According to DFT-LDA, GeSiCSn (space group R3m, #160) (ε_[0001] = -2%, uniaxial) has a density of electronic states g(E) within roughly 0.2 eV on either side of the Fermi level of 0.024 states/eV per atom, a strain energy per atom of 5.264 meV per atom and an axial stress under uniaxial loading (tensile positive) of -4.824 GPa.